## Ti2PtNiSi2 (P21/m), (010) surface, 3.7 Å film
PBE results
remark: doubtful: it includes the strain energy of another functional's geometry
surface energy per unit area: 2.1 J m-2